Calculated properties

Q: What does vdW-DF2 give for PbGe2SeTe2 [P3m1]?
A: The volume is 34 Å³ per atom.